Calculated properties

NiCo₇ (space group Fm-3m) / MS0 (remark: doubtful: it includes the strain energy of another functional's geometry) / enthalpy of mixing ΔH_mix with respect to pure Fm-3m nickel and Fm-3m cobalt: 3.013 meV/atom